Computed values

Crystal; Space group; Method; Result
rhombohedral B3BaCa3LiN6; R-3m, #166; HSE06; average volume per atom 13.6 Å³/atom
La2Pt8NiPd; P6/mmm; PBEsol; formation energy per atom -0.70 eV/atom
tetragonal Ba3In2O5Se; P4/mmm, #123; EV93; average electron effective mass 0.22 m_e
rhombohedral AlBiO3; R3c, #161; PBEsol; B0 141 GPa